DFT results

Task: estimate the DFT (r2SCAN) result for FeCo2Ge4 (C2/m).
Answer: C46 2.2 GPa